First-principles data

Cs₂KYNb₂O₈ in P3m1 by r2SCAN => highest zone-centre vibration of the computed cell 891.0 cm⁻¹
Sn₂SeS₃ in R3̄m by PBEsol => highest zone-centre vibration of the computed cell 307.2 cm⁻¹, energy of mixing from SnS2 and SnSe2 in the Fd-3m structure 1.825 meV/atom
Zn₃STeSe in Cc by PBEsol => highest zone-centre vibration of the computed cell 298.9 cm⁻¹, energy of mixing from Zn3SSe2 and Zn3STe2 in the Cc structure 7.771 meV/atom, hole mass (harmonic mean over directions) 0.262 m_e
CuInAl3GaO8 in R3m by r2SCAN => highest zone-centre vibration of the computed cell 781.5 cm⁻¹, energy of mixing from CuInAl4O8 and CuInGa4O8 in the F-43m structure 2.509 meV/atom
Sn₂Ge₂Te₃Se₅ in P1 by PBEsol => highest zone-centre vibration of the computed cell 286.2 cm⁻¹, energy of mixing from SnGeSe4 and SnGeTe4 in the P-42c structure 5.488 meV/atom
CsTaF3 in Pm-3m, on the lattice of CsVF3 by GAM (remark: doubtful: the cells may be in different spin or electronic states, so their differences needn't come from the stated change) => highest zone-centre vibration of the computed cell 403.2 cm⁻¹
AlGa7N8 in P3m1 by PBEsol => highest zone-centre vibration of the computed cell 701.0 cm⁻¹, energy of mixing from AlN and GaN in the P63mc structure 1.987 meV/atom
Zr4Bi3AsSe4 in Cm by r2SCAN => highest zone-centre vibration of the computed cell 228.4 cm⁻¹, energy of mixing from ZrAsSe and ZrBiSe in the Immm structure 9.099 meV/atom
V₂Mo₃ in Fmmm by MACE-MPA-0 (machine-learned potential) => highest zone-centre vibration of the computed cell 296.2 cm⁻¹
PbZn₃TeSSe₂ in Cm by LDA => highest zone-centre vibration of the computed cell 298.7 cm⁻¹
Cs₃K₃BrCl₂I₃ in Cm by r2SCAN => highest zone-centre vibration of the computed cell 119.1 cm⁻¹, energy of mixing from CsKBrI and CsKClI in the R3m structure 1.057 meV/atom
VCl₂ (vanadium(II) chloride) in C2/m, shear strain of +4.5% between the [010] and [001] directions by PET-OMat-S+D3(BJ) (machine-learned potential) (remark: doubtful: it relaxed to a cell whose proportions differ from the given one's by over 8%) => highest zone-centre vibration of the computed cell 291.0 cm⁻¹, energy relative to the unstrained cell 0.958 meV/atom, shear stress 0.349 GPa
Ba₂SrCa₃As₆ in R32 by PBEsol => highest zone-centre vibration of the computed cell 228.2 cm⁻¹, energy of mixing from BaCaAs2 and SrCaAs2 in the P-6m2 structure 6.077 meV/atom, shear modulus (Hill average) 25.12 GPa, Young's modulus (Hill average) 63.22 GPa, Poisson's ratio (Hill average) 0.259, longitudinal speed of sound in a polycrystal 4.202 km/s
MnCd₃Te₄ in P4̄3m by HSE06 (remark: not the ground state) => highest zone-centre vibration of the computed cell 180.2 cm⁻¹, largest spin moment on one atom 4.646 μB, energy of mixing from CdTe and MnTe in the F-43m structure -4.182 meV/atom
PbSnSeS in Pmm2 by PET-OMat-S (machine-learned potential) => highest zone-centre vibration of the computed cell 190.2 cm⁻¹
Cs₂CoCl₄F₂ in I4/mmm by PBEsol (remark: doubtful) => highest zone-centre vibration of the computed cell 594.8 cm⁻¹
CsRb₅OTe₂ in Cm by r2SCAN+D3(BJ)-ATM => highest zone-centre vibration of the computed cell 264.2 cm⁻¹, energy of mixing from Cs6OTe2 and Rb6OTe2 in the P-3m1 structure 3.935 meV/atom
Al₂S₃ (aluminum sulfide) in I4₁md by PET-OMat-S+D3(BJ) (machine-learned potential) => highest zone-centre vibration of the computed cell 536.3 cm⁻¹
Na2MnSnS4 in I-4, +1% biaxial strain in the (001) plane by PBEsol (remark: doubtful: it relaxed to a cell whose proportions differ from the given one's by over 8%) => highest zone-centre vibration of the computed cell 342.8 cm⁻¹, largest spin moment on one atom 4.042 μB, energy relative to the unstrained cell 0.272 meV/atom, mean in-plane stress, positive in tension 0.184 GPa
Hg₄STe₂Se in Cm by PET-OMat-S+D3(BJ) (machine-learned potential) => highest zone-centre vibration of the computed cell 218.7 cm⁻¹, energy of mixing from Hg4SSe3 and Hg4STe3 in the Cm structure 2.269 meV/atom
Tl2S in P-3m1 by PBEsol (remark: doubtful: it relaxed to a cell whose proportions differ from the given one's by over 8%) => highest zone-centre vibration of the computed cell 207.3 cm⁻¹
Cd₂TeSe in P4̄m2 by r2SCAN => highest zone-centre vibration of the computed cell 169.7 cm⁻¹, energy of mixing from CdTe and CdSe in the F-43m structure 14.73 meV/atom
In₄P₃Sb in Pmm2 by PET-OMAD-S (machine-learned potential) => highest zone-centre vibration of the computed cell 318.9 cm⁻¹
YBiSe2F2 in Pm by PET-MAD-S 1.6+D3(BJ) (machine-learned potential) => highest zone-centre vibration of the computed cell 373.0 cm⁻¹, energy of mixing from BiSeF and YSeF in the P3m1 structure -14.55 meV/atom
Lu₂PdPtP₂ in Cm by SevenNet-0 (machine-learned potential) => highest zone-centre vibration of the computed cell 328.6 cm⁻¹, energy of mixing from LuPtP and LuPdP in the P-6m2 structure -4.451 meV/atom
Ca₄BiTe₂Br in I4/mmm by HSE06 => highest zone-centre vibration of the computed cell 179.9 cm⁻¹
Ca₂AsPS₆ in R3 by HSE06+D3 => highest zone-centre vibration of the computed cell 585.9 cm⁻¹, energy of mixing from CaPS3 and CaAsS3 in the R-3 structure 3.187 meV/atom
Lu₂PdZnO₆ in R3̄ by HSE06 => highest zone-centre vibration of the computed cell 661.9 cm⁻¹
CsRbNa2Ti2O6 in Amm2 by r2SCAN => highest zone-centre vibration of the computed cell 809.6 cm⁻¹
KRbLaBiSe₄ in P2/m by r2SCAN+D3(BJ)-ATM => highest zone-centre vibration of the computed cell 170.1 cm⁻¹
YTeF in C2/m by HSE06 => highest zone-centre vibration of the computed cell 406.2 cm⁻¹
Si₆Ge₅C in P31m by PET-OMat-S (machine-learned potential) => highest zone-centre vibration of the computed cell 652.5 cm⁻¹, energy of mixing from SiC and SiGe in the P63mc structure 108.7 meV/atom